Calculated properties

compound  system  method  remark  adsorbate-induced VL shift vs. the surface before adsorption [eV]
HfO2(001) (monoclinic, clean surface)  intact adsorbed RuCp2, coverage 0.95 per nm²  r2SCAN on r2SCAN+rVV10 geometries  the surface is metastable, as it has a lower form; a bond of the surface opens  -1.10
(0001)-oriented hexagonal La2O3 with a hydroxylated surface carrying 10.0 OH sites per nm²  adsorbed product of the step O-H* + Hf(NEtMe)4 → O-Hf(NEtMe)3* + HNEtMe, coverage 0.83 per nm²  r2SCAN on r2SCAN+rVV10 geometries  one of several forms of this termination; the surface is metastable, as it has a lower form; the product may have lower forms  0.55
ZrO2(-111) (monoclinic, clean surface)  intact adsorbed AlEt3, coverage 0.75 per nm²  r2SCAN on r2SCAN+rVV10 geometries  -  0.02
Si(111) surface with each outermost Si atom capped by one H atom  reacted CH2 (turned into CH3 (with H from the slab, on Si)), coverage 0.87 per nm²  r2SCAN on r2SCAN+rVV10 geometries  other products may be lower  -0.15
4H-SiC(0001), with one OH on each top Si atom  adsorbed product of the step O-H* + WF6 → O-WF5* + HF, coverage 1.02 per nm²  r2SCAN on r2SCAN+rVV10 geometries  an idealized termination; the product may have lower forms  0.82
clean GaAs(110)  intact adsorbed AlEt3, coverage 0.74 per nm²  r2SCAN on r2SCAN+rVV10 geometries  partly dissociated, with a bond stretched by over 18%  -0.45
bare wurtzite ZnO(10-10)  reacted SiH2I2 (split into H2ISi (on O and Zn) and I (on Zn)), coverage 0.75 per nm²  r2SCAN on r2SCAN+rVV10 geometries  other products may be lower  -0.15
clean (010) surface of β-Ga2O3  intact adsorbed MoF6, coverage 0.73 per nm²  r2SCAN on r2SCAN+rVV10 geometries  the surface is metastable, as it has a lower form; partly dissociated, with a bond stretched by over 18%; at best metastable, as a reacted form is lower; a bond of the surface opens  0.70